DFT results

At the LAK on r²SCAN geometries level, an O atom (bonded to 1 Ga and 3 Zn; 3.58 Å from the defect) at interstitial H (charge +1; as a hydroxyl; nearest metals Zn at 2.6 Å, Ga at 2.7 Å, In at 2.7 Å, Zn at 2.7 Å and Zn at 2.8 Å) in InGaZnO4 (amorphous, quench rate = 270 K/ps) (remark: such values missed their lab check; a learned potential made the glass) shows an oxygen-17 quadrupolar coupling C_Q of -4.11 MHz.